Cs2PtClF5 in No. 107 was studied in r²SCAN+SOC, where its ΔH_f equals -2.25 eV/atom. In2SeS in R3m was studied in PBEsol+D3(BJ) (remark: doubtful: it includes the strain energy of another functional's geometry), where its ΔH_f equals -0.50 eV/atom. Within GGA-PBE, KYCdAs2 in No. 36 (remark: doubtful: it includes the strain energy of another functional's geometry) is found to have a ΔH_f of -0.72 eV/atom. Within GGA-PBEsol, Ga4CO4 in No. 36 is found to have a ΔH_f of -1.41 eV/atom. ScIn3O6 in No. 146 was studied in GGA-PBE, where its ΔH_f equals -2.01 eV/atom. InAlGa2S6 in No. 8 was studied in PET-OMAD-S (machine-learned potential), where its ΔH_f equals -0.74 eV/atom. AlGa2F9 in P-3m1 was studied in SevenNet-0 (machine-learned potential), where its ΔH_f equals -2.87 eV/atom. Within r²SCAN, TiBr2Cl2 in No. 5 (remark: doubtful: it includes the strain energy of another functional's geometry) is found to have a ΔH_f of -1.64 eV/atom.